Computed values

At the r2SCAN level, the hcp Ru(0001) / L12 Al3Li(111) junction (listed from the bottom up, matched at 4:1 surface cells, strained by up to 2.3%, close-packed rows parallel) (remark: an idealized interface) shows a net Bader charge of the lower Ru normalized to interface area of -13.9 e/nm² and a Bader-partitioned net charge per unit area of the upper Al3Li of 13.9 e/nm². At the r2SCAN level, Ru(hcp)(0001) / a-TiN, about 5 Å, melt-quenched / Ru(hcp)(0001) (the lowest in energy of 3 small samples, listed from the bottom up, close-packed rows parallel) (remark: a learned potential made the glass; the film has reacted with the leads) shows a net Bader charge of the lower Ru normalized to interface area of -0.8 e/nm², a Bader charge transfer per unit area, TiN (positive when the TiN donates electrons) of 4.5 e/nm² and a net charge per unit area of the top Ru from Bader analysis of -3.7 e/nm². According to r2SCAN, the hcp Ru(0001) / 11 atomic planes of Ta-terminated WC-type TaN(0001) / hcp Ru(0001) junction (listed from the bottom up, matched at 16:13:16 surface cells, strained by up to 1.4%, each crystal's close-packed rows turned from the last one's by 14° then 14°) (remark: an idealized interface) has a net Bader charge of the lower Ru normalized to interface area of -5.2 e/nm², a Bader charge transfer per unit area, TaN (positive when the TaN donates electrons) of 10.4 e/nm² and a net charge per unit area of the top Ru from Bader analysis of -5.2 e/nm². At the r2SCAN level, the hcp Ru(0001) / L12 Al3Sc(111) junction (listed from the bottom up, matched at 13:3 surface cells, strained by up to 1.3%, each crystal's close-packed rows turned from the last one's by 16°) (remark: an idealized interface) shows a net Bader charge of the lower Ru normalized to interface area of -9.6 e/nm² and a Bader-partitioned net charge per unit area of the upper Al3Sc of 9.6 e/nm². According to r2SCAN, the hcp Ru(0001) / about 10 Å of melt-quenched W2N / hcp Ru(0001) junction (the lowest in energy of 3 small samples, listed from the bottom up, close-packed rows parallel) (remark: a learned potential made the glass) has a net Bader charge of the lower Ru normalized to interface area of -1.6 e/nm², a Bader charge transfer per unit area, W2N (positive when the W2N donates electrons) of 4.3 e/nm² and a net charge per unit area of the top Ru from Bader analysis of -2.7 e/nm². According to r2SCAN, the hcp Ru(0001) / 7 atomic planes of N-terminated rock-salt TiN(111) / fcc Rh(111) junction (listed from the bottom up, matched at 9:7:9 surface cells, strained by up to 1.4%, each crystal's close-packed rows turned from the last one's by 19° then 19°) (remark: an idealized interface) has a net Bader charge of the lower Ru normalized to interface area of 4.6 e/nm², a Bader charge transfer per unit area, TiN (positive when the TiN donates electrons) of -7.9 e/nm² and a net charge per unit area of the top Rh from Bader analysis of 3.3 e/nm². According to r2SCAN, the hcp Ru(0001)/MnP-type NiSi(010) interface (listed from the bottom up, matched at 13:3 surface cells, strained by up to 2.8%, each crystal's close-packed rows turned from the last one's by 3°) (remark: an idealized interface; a lower structure may exist) has a net Bader charge of the lower Ru normalized to interface area of -2.1 e/nm² and a Bader-partitioned net charge per unit area of the upper NiSi of 2.1 e/nm². At the r2SCAN level, the hcp Ru(0001) / δ-Ni2Si(010) junction (listed from the bottom up, matched at 11:2 surface cells, strained by up to 1.8%, each crystal's close-packed rows turned from the last one's by 1°) (remark: an idealized interface) shows a net Bader charge of the lower Ru normalized to interface area of -1.2 e/nm² and a Bader-partitioned net charge per unit area of the upper Ni2Si of 1.2 e/nm². According to r2SCAN, the hcp Ru(0001) / about 10 Å of melt-quenched Ta / hcp Ru(0001) junction (the lowest in energy of 3 small samples, listed from the bottom up, close-packed rows parallel) (remark: a learned potential made the glass) has a net Bader charge of the lower Ru normalized to interface area of -5.1 e/nm², a Q_Bader/A of the Ta of 10.3 e/nm² and a net charge per unit area of the top Ru from Bader analysis of -5.1 e/nm².